Simulation summary

amorphous Ga<sub>2</sub>O<sub>3</sub> (a-Ga<sub>2</sub>O<sub>3</sub>), Ga atom (with a share of the trapped electrons; neighbours O at 1.90, 1.92 and 1.93 Å; nearest metal Ga at 2.42 Å; 1.56 Å from the defect) at an O vacancy with one H 2.1 Å away (charge -1; as H on metal; the missing O was bonded to 3 Ga; the metals nearest to the vacant site are Ga at 1.4 Å, Ga at 1.6 Å, Ga at 2.2 Å, Ga at 3.2 Å and Ga at 3.6 Å); LAK ΔSCF on r2SCAN geometries (remark: not checked against measurements; a learned potential made the glass; metals trap two of the electrons; without the cell's charged background, about 0.2 eV higher per unit of positive charge); Ga 2p chemical shift in binding energy, referenced to the average of all Ga sites in the defect-free film -0.51 eV
am-Al<sub>2</sub>O<sub>3</sub> with a surface OH concentration of 7.2 per nm², O atom (bonded to H and P; donating an H bond to O) of intact adsorbed BuPO3H2, adsorbate coverage of 0.45 per nm²; HSE06 ΔSCF on r2SCAN+rVV10 geometries (remark: its lab check passed, but had no case like this; one small patch, and a learned potential made the glass; the surface is metastable, as it has a lower form); O 1s core ionization energy (relative to the vacuum level of the surface with no adsorbate, calibrated using one experimental peak) 537.99 eV; O 1s relative binding energy (substrate line set to zero) 2.00 eV
otherwise H-covered Si(001) with a (2×1) reconstruction, reaction H2S(g) → SH* + H* (dissociative adsorption) at neighbouring atoms of two dimers in one row (bare Si and bare Si), lateral cell area of 2.36 nm²; r2SCAN+rVV10; ΔE<sub>ZPE</sub> of adsorption, prior to reaction 0.02 eV; change in zero-point energy from the separated reactants to the product 0.07 eV
the reaction ZrCp2Cl* → ZrCpCl* + (Cp)* on Si-terminated ZrSi2(021) (axes c < a < b); harmonic transition-state theory on optB88-vdW//rev-vdW-DF2 (remark: the same calculation in rev-vdW-DF2 missed its lab check on barriers; DFT didn't follow the whole path); log10 of the forward rate coefficient in s⁻¹ at 200 °C 2.8; log10 of the forward rate coefficient in s⁻¹ at 300 °C 4.7; log10 of the forward rate coefficient in s⁻¹ at 400 °C 6.0; log10 of the backward rate constant in site⁻¹ s⁻¹ at 300 °C and unit coverages 1.1